Simulation summary

In on Si's site near the interface of amorphous SiO2 on amorphous InGaZnO4, 2.1 Å into the amorphous SiO2 from interface 2, at a site bonded to 4 O; TASK (remark: one site in one model; a metastable level in HSE06; includes a wider rearrangement of the stack; involves a charge at which the stack's own anions bond to each other; not converged with the cell's size; the same calculation in HSE06 missed its lab check); transition level above valence band of amorphous InGaZnO4 (+1/0): 0.30 eV